Simulation summary

Li2PdAl in F-43m, Zn substituting for Al, 1 in 8 / DFT-PBE (remark: doubtful) / substitution energy E_sub 0.27 eV
NaO in P31m / B3LYP / calculated largest eigenvalue gap in the neighborhood of the Fermi level 4.205 eV / calculated highest occupied to lowest unoccupied eigenvalue gap 4.205 eV
TiCrSb2, (10-10) film, approximately 14 Å thick / DFT-PBEsol / unit-cell parameter a 4.044 Å / b-axis length 5.715 Å / average nearest-neighbor distance 2.704 Å / vertical height h between the lowest and highest atoms 12.86 Å
SnGe6C in P3m1 / r2SCAN+D3(BJ) / density of states within about 0.4 eV of the Fermi energy 0.051 states/eV per atom
NaCaHSiO4 in P21, neutral sodium interstitial, calculated in a cell of 32 atoms / DFT-PBEsol / maximum host-atom displacement 1.267 Å
ZrGeSi2N4O2 in P1 / DFT (LDA) (remark: doubtful: it includes the strain energy of another functional's geometry) / mixing energy relative to GeSiN2O and ZrSiN2O in the Cc structure 42.21 meV/atom
InGaS2 in P63mc, Co substituting for In, 1 in 8 / PBE+D3(BJ) / unit-cell parameter a 3.715 Å / length of lattice vector c 15.59 Å / ⟨d⟩ from the doped site to its 4 NNs 2.261 Å / relative change in volume per atom -2.044 %
TiSnO4 in Cmmm / MACE-MPA-0 (machine-learned potential) / formation enthalpy -2.48 eV per atom
hcp elemental iron / DFT-PBE (remark: doubtful) / unit-cell parameter a 2.458 Å / length of lattice vector c 3.886 Å / mass density 9.123 g/cm3 / average nearest-neighbor distance 2.406 Å / separation of the closest pair of atoms 2.406 Å [expt.: Fe (bc cubic, Im-3m): density 7.86 g/cm³ (293 K)]
CdHgS2 in Pmn21, (100) surface, 6.2 Å film / RPBE / calculated energy band gap 1.77 eV
(100) beta-InGaO3 surface, film thickness 6.4 Å / DFT-PBEsol / ionisation energy 6.82 eV
(10-10) 4H-carborundum surface, 5.3 Å film with H-terminated surfaces / PBEsol+D3 / conduction band minimum below the vacuum level 2.05 eV
ordered Cs0.5K0.5HF2 in I422 / PBE+D3 / mean atomic volume 17.2 Å^3/atom
(11-20) CdPbSeTe surface in P3m1, film thickness 9.2 Å / DFT-PBEsol / average nearest-neighbor distance 2.703 Å / separation of the film's two opposite outermost atomic planes 7.365 Å / separation of the closest pair of atoms 2.579 Å
TiV3Al2C2 in P3m1, neutral aluminum-on-vanadium antisite (site 1 of 3), calculated in a cell of 32 atoms / DFT-PBEsol / density of states within about 0.4 eV of the Fermi energy 0.480 states/eV per atom
zinc-blende GaAs in F-43m, (110) surface, 12.2 Å film / DFT-r2SCAN / calculated minimum direct band gap 1.265 eV [expt.: bulk GaAs (cubic, F-43m): band gap 1.42 eV (direct)]